First-principles data

a-In–Ga–Zn–O with cation ratio In:Ga:Zn = 4:2:3, H on metal at an O vacancy holding two H (charge 0) by DFT-r2SCAN (remark: such values missed their lab check, which had only other elements; a learned potential made the glass) → mean magnitude of the ²H quadrupolar coupling constant C_Q over 10 sites 0.059 MHz, ²H quadrupole coupling e²qQ/h (C_Q), smallest magnitude among 10 sites 0.033 MHz, ²H C_Q magnitude (max. of 10 sites) 0.093 MHz, 1σ spread in the magnitude of C_Q(²H) across 10 sites 0.020 MHz
polar o-HfO2 with 18.8% of the cations replaced by Nd and 4.69% of the O sites left vacant as compensation, stress-free, one quasi-random Hf26Nd6O61 cell by DFT-r2SCAN (remark: not checked against measurements; the polar phase is strongly distorted) → unit-cell dimension a 5.285 Å, b-axis lattice parameter 5.130 Å, unit-cell dimension along the c axis 5.179 Å
splitting of a free GeFCl3 molecule into neutral GeCl3 and F fragments by PBE0-D3(BJ)//ωB97X-D3(BJ) (remark: not checked against measurements) → ΔE_diss(0 K) 4.90 eV
non-crystalline In-Zn oxide of metal composition In:Zn = 1:3, O atom (of a hydroxyl; neighbours Zn at 1.98 Å (which has 4 O), Zn at 2.05 Å (4 O), Zn at 2.21 Å (4 O); H at 0.969 Å; 0.97 Å from the defect) at interstitial H (charge +1; as a hydroxyl; nearest metals Zn at 2.4 Å, Zn at 2.4 Å, Zn at 2.5 Å, Zn at 2.9 Å and Zn at 2.9 Å), 1 eV broadening, energy scale calibrated to ZnO's measured peak by LAK with a full core hole on r²SCAN geometries (remark: not checked against measurements; a learned potential made the glass) → absolute height of the 1st of 2 peaks in the oxygen K-edge absorption spectrum 1.34 Mb, cross section at the 2nd of 2 maxima in the O K-edge NEXAFS 0.99 Mb
splitting of a free SF4Cl molecule into neutral SF3Cl and F fragments by CCSD(T)//ωB97X-D3(BJ) (remark: not checked against measurements) → ΔE_diss(0 K) 1.81 eV
RuAl (ruthenium monoaluminide) [#221], Li_Al by DFT-r2SCAN (remark: not checked against measurements) → solution energy of Li relative to bulk Li and bulk Al 2.72 eV
wurtzite AlN with 33.3% Gd on the cation sublattice, (0001) film at +2% biaxial strain, one quasi-random Al32Gd16N48 cell by r²SCAN+rVV10 → (Z*_11 + Z*_22)/2 of Al, mean, with axis 3 along c 2.65 e, mean Z*_∥(Al), parallel to c 2.75 e, (Z*_11 + Z*_22)/2 of Gd, mean, with axis 3 along c 3.18 e, mean Z*_∥(Gd), parallel to c 3.44 e, (Z*_11 + Z*_22)/2 of N, mean, with axis 3 along c -2.83 e, mean Z*_∥(N), parallel to c -2.98 e
amorphous Al2O3 with 7.2 OH per nm², carrying the product of Mo(cht)(CO)3 → Mo(cht)(CO)2* + CO, reaction Mo(cht)(CO)2* + H2 → MoH(CO)2(cht·H)*, 1.11 nm² cell by rev-vdW-DF2//r²SCAN+rVV10 (remark: not checked against measurements; one patch of a glass that a learned potential made; the slab has a lower form) → reaction energy before product desorption, relative to the separated reactants 0.69 eV
gas-phase reaction SiH4 → SiH2 + H2 by transition-state theory on ωB97M-V//PBE0-D3(BJ) (remark: not checked against measurements; the saddle lies below the separated products) → lg(k∞/s⁻¹) at T = 200 °C -11.7, lg(k∞/s⁻¹) at T = 300 °C -7.1, lg(k∞/s⁻¹) at T = 400 °C -3.9
4-layer stack of InSe in AbbA BaaB AbbA BaaB stacking, sites lettered from the bottom, anions in capitals by r²SCAN+rVV10 (remark: not checked against measurements) → valence-band maximum (VBM) energy referenced to the upper vacuum level, at a fraction 0.11 of the path from Γ to K -5.748 eV, layer 1 character of the valence-band maximum (bottom layer = 1) 15 %, layer 2 character of the valence-band maximum (bottom layer = 1) 35 %, layer 3 character of the valence-band maximum (bottom layer = 1) 35 %, layer 4 character of the valence-band maximum (bottom layer = 1) 15 %, conduction band minimum at Γ relative to the top vacuum level -4.545 eV
Ti (titanium) [#194], Si_Ti at the prismatic ⟨a⟩ edge dislocation, Burgers vector 1/3⟨11-20⟩, line along [0001], glide plane (1-100), one defect per 9.2 Å of line by DFT-PBEsol (remark: the same calculation in r2SCAN missed its lab check in other metals) → binding energy to the dislocation (positive = attractive) 0.37 eV
rutile phase of TiO2, (110) film clamped to the lattice of WO2, space group Imma, the ideal rutile cell's axes a ≤ b, single domain at 0 K and fixed strain by DFT-PBEsol (remark: the same calculation in r2SCAN+rVV10 missed its lab check; undoped rutile TiO2 comes out much too soft) → isotropic average of the static dielectric tensor 65.9, static out-of-plane permittivity 75.7, static κ along the a axis 53.4, static dielectric constant along b 53.4, c-axis static dielectric constant 90.9
B-diniobium pentoxide [#15], As_i, with the pure elements as reservoirs by DFT-HSE06 (remark: a lower state may be missing; an unsure finite-size correction; not checked against measurements) → defect formation enthalpy with the Fermi energy at midgap -1.86 eV, defect charge state q (E_F at midgap) 5 e, E_f(q = +5, E_F = E_VBM) -12.29 eV
gaseous TaCl3(OiPr)⁻, singlet, anion of: trichloro(isopropoxo)tantalum by ωB97X-D3(BJ) → largest angle subtended at Ta by Cl and O 177 degrees
antipolar orthorhombic (Pbca) Hf0.5Zr0.5O2 with Si on 6.25% of the cation sites, clamped to the polar phase's (001) plane at -1% biaxial strain, in its own lowest orientation, one quasi-random Hf15Zr15Si2O64 cell by DFT (LDA) (remark: not checked against measurements; the monoclinic phase is strongly distorted) → energy relative to the monoclinic film 25.1 meV per formula unit
the aqueous oxidation of the Ge-Si bond of GeH(GeH3)2-SiH3 (a cluster model of SiGe) by peracetic acid, 3 further explicit waters, etchant at 1 mol/L, one-step oxidation by ωB97M-V/SMD//B3LYP-D4 (remark: this method missed its lab check) → Gibbs free energy of association of the separated reactants into the reactant complex at 25 °C 19.5 kJ/mol, Gibbs energy of the transition state relative to the separated reactants (Ge-O forms, Si-O forms, Ge-Si breaks, O-O breaks and 4 H transfers, 25 °C) 110.3 kJ/mol, G_rel of the product complex (25 °C, reference: infinitely separated reactants) -398.0 kJ/mol
Ge (germanium), nearest-neighbor O_i–As_Ge pair, at the measured lattice, charge +1 by DFT-r2SCAN (remark: such values missed their lab check; one k-point can split like atoms by about 0.3 eV) → initial-state Ge 2p core-level binding energy shift relative to the pristine crystal for an atom 3.6 Å from the defect center (higher value of 2 inequivalent site types at that distance) 0.28 eV, initial-state Ge 2p core-level binding-energy shift relative to the perfect crystal (single atom 3.7 Å from the defect center, lower value of the 2 inequivalent sites at that distance) 0.28 eV, initial-state Ge 2p core-level binding energy shift relative to the pristine crystal for an atom 3.7 Å from the defect center (higher value of 2 inequivalent site types at that distance) 0.43 eV, initial-state Ge 2p core-level shift ΔE_B with respect to the perfect crystal for the atom at 3.9 Å from the defect centre -0.02 eV, initial-state Ge 2p core-level shift ΔE_B with respect to the perfect crystal for the atom at 4.0 Å from the defect centre 0.00 eV, initial-state Ge 2p core-level shift ΔE_B with respect to the perfect crystal for the atom at 4.3 Å from the defect centre 0.24 eV
HfAl [#63], off-center substitutional Cl at the Al site by DFT-r2SCAN → relaxation volume in a 192-site supercell 3.1 Å3, minimum interatomic distance between the defect atom and Hf 2.41 Å, displacement of the Cl defect atom from its site center 0.79 Å
NiPdP [#189], r2SCAN structure by r²SCAN + SOC → a-axis ρ₀λ figure of merit in the constant-mean-free-path approximation 12.9 ×10⁻¹⁶ Ω m², ρλ along the c axis at constant λ 12.5 ×10⁻¹⁶ Ω m², resistivity times electron mean free path (same λ for all states, from the directional mean of the conductivity) 12.7 ×10⁻¹⁶ Ω m²
polar o-HfO2 with 3.12% of the cations replaced by Sr and 1.56% of the O sites left vacant as compensation, (111) film at +2% biaxial strain, one quasi-random Hf31SrO63 cell by DFT-r2SCAN (remark: not checked against measurements) → unit-cell dimension a 5.308 Å, b-axis lattice parameter 5.077 Å, unit-cell dimension along the c axis 5.115 Å
protonolysis reaction Al(CH3)2Cl(g) + HCl(g) → Al(CH3)Cl2(g) + CH4(g) by ωB97M-V//ωB97X-D3(BJ) → enthalpy of reaction at 298 K -155.9 kJ/mol, Gibbs free energy of reaction at 100 °C and 1 bar -151.1 kJ/mol, Gibbs free energy of reaction at 200 °C and 1 bar -149.9 kJ/mol, Gibbs free energy of reaction at 300 °C and 1 bar -148.6 kJ/mol, Gibbs free energy of reaction at 400 °C and 1 bar -147.1 kJ/mol
alpha-quartz silicon(IV) oxide [#154], nearest-neighbor Mg_Si–B_Si pair, charge -1, C1 symmetry, local vibrational mode: the highest of 4 by HSE06 at r²SCAN's lattice (remark: its lab check passed, but had no case like this) → harmonic vibrational wavenumber 1407 1/cm
second transition state in the aqueous cleavage of the Si-Si bond of SiH(SiH3)F-SiH3 (a cluster model of silicon) by water, 3 further explicit waters, in pure water, associative path; at this point: Si-Si breaks and 2 H transfers by ωB97M-V/SMD//B3LYP-D4 → Wiberg index of the scissile Si–Si bond to the leaving group 0.11, IAO atomic charge at the Si centre 1.25 e, leaving-silicon IAO charge -0.21 e
bismuth at the [1-10] tilt Σ11 (113) symmetric coincidence-site-lattice grain boundary in FCC Cu, one solute atom per 0.85 nm² by DFT-PBEsol (remark: only its sign in r2SCAN was checked against measurements) → ΔW_sep per solute atom (Rice-Wang), solute at the most stable site of either fracture surface, negative for embrittlement -2.35 eV
gaseous GeOCl, name: chlorooxogermanium by ωB97M-V without VV10//ωB97X-D3(BJ) → permanent dipole moment (PDM) 2.61 D
a-In–Ga–Zn–O with cation ratio In:Ga:Zn = 3:2:1, In atom (bonded to 6 O and 1 H; to 6 O without the defect; 2.00 Å from the defect) at interstitial H (charge -1; as H on metal; nearest metals In at 1.7 Å, In at 2.0 Å, Ga at 2.6 Å, Ga at 2.7 Å and Ga at 3.5 Å) by HSE06 on r²SCAN geometries (remark: such values missed their lab check, which had only other elements; a learned potential made the glass; usually not the lowest form at this charge) → ¹¹⁵In C_Q 173 MHz
gaseous Ga(vinyl)⁺, doublet, cation of: vinylgallium by ωB97X-D3(BJ) → central atom–ligand distance d(Ga–C) 2.029 Å
W (wolfram) [#229], Mo solute atom at an W lattice site, coherent TB on (112), by DFT-r2SCAN → net atomic charge of Mo from Bader analysis, site nearest the fault plane 0.18 e, nearest-neighbor distance of Mo on the site nearest the fault plane 2.742 Å, Q_Bader(Mo), far from the fault 0.17 e, shortest interatomic distance to Mo at a site far from the fault 2.743 Å, relaxation volume at a bulk-like site far from the fault plane -0.3 Å3
gaseous Si(iPr)Cl3⁻, doublet, anion of: trichloro(isopropyl)silane by ωB97X-D3(BJ) → central atom–ligand distance d(Si–C) 1.906 Å, distance from the Si centre to the nearest ligand Cl atom 2.124 Å, max. central atom-ligand distance d(Si-Cl) 2.296 Å, minimum bond angle θ(C–Si–Cl) 95 degrees, largest angle subtended at Si by C and Cl 104 degrees, smallest Cl–Si–Cl bond angle 98 degrees
CaSi2 (calcium disilicide) [#166], 0.2 at.% excess Ca by PBEsol + dilute-defect thermodynamics (remark: the same calculation in r2SCAN missed its lab check on diffusion in compounds; a lower path may exist; may not be converged with the cell's size) → apparent c-axis diffusion activation energy at 300 °C, Ca antisite–vacancy complex mechanism, formation plus migration 4.11 eV
a-In–Ga–Zn–O with cation ratio In:Ga:Zn = 3:1:1, In atom (with a share of the trapped electrons; neighbours O at 2.13, 2.13 and 2.49 Å; nearest metal In at 2.95 Å; 2.92 Å from the defect) at interstitial H (charge -1; as a hydroxyl; nearest metals In at 2.7 Å, In at 2.7 Å, In at 2.9 Å, In at 3.0 Å and Ga at 3.0 Å) by HSE06 on r²SCAN geometries (remark: such values missed their lab check, which had only other elements; a learned potential made the glass; metals trap two of the electrons, and in HSE06 such forms are almost never as stable as charge +1) → ¹¹⁵In C_Q 399 MHz, electric field gradient asymmetry parameter 0.55
Mn substituting for Si at the (011) twin boundary in C54 TiSi2, one solute atom per 1.13 nm², with a the shortest axis and c the longest by DFT-PBEsol (remark: not checked against measurements; the fracture surfaces are metastable) → ΔW_sep per solute atom (Rice-Wang), solute at the most stable site of either fracture surface, negative for embrittlement -0.59 eV